DFT results

r2SCAN predicts that Al-site Mn at the coincidence interface of NiAl(110) on O-terminated α-quartz SiO2(0001) (one solute atom per 1.74 nm², matched at 15:8 surface cells, rotated by 30°, SiO2 strained by 2.9% and 0.8%) (remark: not checked against measurements; an idealized interface, with no sites tried inside the SiO2; the partner has distorted; the conductor would break within itself first; the fracture surfaces are metastable; the bare oxygen-rich face may have a lower form) has a substitutional-solute segregation energy to the NiAl fracture surface from bulk NiAl (negative for favorable segregation) of -0.59 eV.